DFT results

formula, space group, case, functional, result
Ca₂K₃O₆U, "C2/m, #12", -, r2SCAN+U, "highest lattice vibrational frequency 622 cm⁻¹; phonon band center 262 cm⁻¹; Debye characteristic temperature from the first moment of the phonon spectrum 503 K; maximum phonon gap 46 cm⁻¹; vibrational zero-point energy 48.8 meV per atom; constant-volume specific heat (Cv, 298 K) 0.484 kJ/(kg K)"
Ba₃FeO₅, "Pnma, #62", -, r2SCAN+U, nearest-neighbour Fe–O distance 1.77 Å; nearest-neighbour Ba–O distance 2.57 Å
MoRu₇, "P-6m2, #187", temperature: 300 K, r²SCAN, heat-carrier mean free path (median) 37 nm; v_median of heat-carrying phonons 2.7 km/s; κ-weighted median phonon relaxation time 15 ps
LaO₆PdSb, "P312, #149", -, r²SCAN, average phonon frequency of the La atoms 119 cm⁻¹; average phonon frequency of the Pd atoms 272 cm⁻¹; average phonon frequency of the Sb atoms 235 cm⁻¹; average phonon frequency of the O atoms 448 cm⁻¹